Q: What does r²SCAN+rVV10 give for SbAsSe₃ (space group Pnma, orthorhombic)?
A: The electron affinity (EA) of a single layer is 4.29 eV, the layer thickness d (between outermost atomic centres) is 6.34 Å, the interlayer spacing in the crystal is 6.93 Å and the minimum interlayer atom–atom distance is 3.39 Å.

Q: What does r²SCAN+rVV10 give for SnSrF₄ (space group P4/nmm, tetragonal)?
A: The electron affinity (EA) of a single layer is 1.53 eV, the layer thickness d (between outermost atomic centres) is 7.66 Å, the layer strain upon isolation from the bulk is 0.0 %, the interlayer spacing in the crystal is 10.27 Å and the minimum interlayer atom–atom distance is 3.95 Å.

Task: estimate the r²SCAN+U+rVV10 result for MnFe2I6Br2 (space group P-3).
Answer: electron affinity (EA) of a single layer 5.67 eV, net magnetisation M of the isolated layer 5 μB per formula unit, layer thickness d (between outermost atomic centres) 9.64 Å, layer strain upon isolation from the bulk 0.0 %, interlayer spacing in the crystal 9.73 Å and minimum interlayer atom–atom distance 3.98 Å

Q: What does r²SCAN+rVV10 give for AmBr₂F (space group Cm, monoclinic)?
A: The electron affinity (EA) of a single layer is 6.62 eV, the layer thickness d (between outermost atomic centres) is 3.87 Å, the layer strain upon isolation from the bulk is 0.0 %, the interlayer spacing in the crystal is 6.94 Å and the minimum interlayer atom–atom distance is 3.88 Å.

Q: What does r²SCAN+rVV10 give for SnGaON (space group Pca2₁, orthorhombic)?
A: The electron affinity (EA) of a single layer is 2.86 eV, the layer thickness d (between outermost atomic centres) is 5.62 Å, the interlayer spacing in the crystal is 8.76 Å and the minimum interlayer atom–atom distance is 3.92 Å.

Q: What does r²SCAN+rVV10 give for Hg₂P₂Se₆ (space group C2/c, monoclinic)?
A: The electron affinity (EA) of a single layer is 4.18 eV, the layer thickness d (between outermost atomic centres) is 4.23 Å, the interlayer spacing in the crystal is 6.77 Å and the minimum interlayer atom–atom distance is 3.74 Å.

Task: estimate the r²SCAN+U+rVV10 result for Ni(NO₃)₂·2H₂O (space group P2₁/c, monoclinic).
Answer: electron affinity (EA) of a single layer 3.73 eV, net magnetisation M of the isolated layer 2 μB per formula unit, layer thickness d (between outermost atomic centres) 4.95 Å, interlayer spacing in the crystal 5.61 Å and minimum interlayer atom–atom distance 1.91 Å

Task: estimate the r²SCAN+rVV10 result for indium sesquitelluride (In₂Te₃) (space group C2/m, monoclinic).
Answer: electron affinity (EA) of a single layer 4.03 eV, layer thickness d (between outermost atomic centres) 5.28 Å, interlayer spacing in the crystal 7.48 Å and minimum interlayer atom–atom distance 4.03 Å

Q: What does r²SCAN+U+rVV10 give for Mn₄Co₂MgO₁₂ (space group C2, monoclinic)?
A: The electron affinity (EA) of a single layer is 6.38 eV, the net magnetisation M of the isolated layer is 12 μB per formula unit, the layer thickness d (between outermost atomic centres) is 6.88 Å, the interlayer spacing in the crystal is 9.47 Å and the minimum interlayer atom–atom distance is 2.95 Å.

Task: estimate the r²SCAN+rVV10 result for AlAuTe₂ (space group Pccm, orthorhombic).
Answer: electron affinity (EA) of a single layer 3.34 eV, layer thickness d (between outermost atomic centres) 3.13 Å, interlayer spacing in the crystal 5.29 Å and minimum interlayer atom–atom distance 3.73 Å

Task: estimate the r²SCAN+rVV10 result for MnPtSe4 (space group C2/m).
Answer: electron affinity (EA) of a single layer 4.86 eV, layer thickness d (between outermost atomic centres) 2.76 Å, interlayer spacing in the crystal 5.54 Å and minimum interlayer atom–atom distance 3.51 Å

Q: What does r²SCAN+rVV10 give for TiBiAsO₅ (space group P1̄, triclinic)?
A: The electron affinity (EA) of a single layer is 3.07 eV, the layer thickness d (between outermost atomic centres) is 4.76 Å, the interlayer spacing in the crystal is 6.91 Å and the minimum interlayer atom–atom distance is 2.89 Å.